DFT results

one-shot HSE06 on r2SCAN+rVV10 orbitals and geometries gives a Pca2_1 ZrO2 (111) slab in vacuum (5 cation layers) (polar axis c, in-plane lattice relaxed, with areas as cut, bare) (remark: not checked against measurements; the k-mesh can miss a band edge) an ionisation energy (polarization's positive face) of 6.46 eV, an ionisation energy (polarization's negative face) of 8.03 eV, an electron affinity (polarization's positive face) of 2.39 eV, an electron affinity (polarization's negative face) of 3.96 eV and a calculated band gap (counting any surface states) of 4.07 eV.

HSE06 on r2SCAN+rVV10 geometries predicts that a free-standing (010) film of 6 cation layers cut from polar orthorhombic (Pca21) Hf0.5Zr0.5O2 (polar axis c, Hf and Zr in alternate planes, with 1 × (3 O replaced by 2 N) on each face per 27 Å² cell) (remark: not checked against measurements; the k-mesh can miss a band edge) has an ionisation energy (face with the higher vacuum level) of 7.11 eV, an ionisation energy (face with the lower vacuum level) of 5.62 eV, an electron affinity (face with the higher vacuum level) of 3.89 eV, an electron affinity (face with the lower vacuum level) of 2.40 eV and a calculated band gap (counting any surface states) of 3.22 eV.

r2SCAN+rVV10 gives an unsupported 8-cation-layer HfO2 (110) slab cleaved from the cubic Fm-3m phase (with 2 H2O taken up on each face per 36 Å² cell) (remark: not checked against measurements; the film left that phase as it relaxed, and what it became depends on the search; sensitive to the arrangement of H; the k-mesh can miss a band edge) an ionisation energy (mean of both faces) of 5.81 eV, an electron affinity (mean of both faces) of 0.91 eV and a calculated band gap (counting any surface states) of 4.91 eV.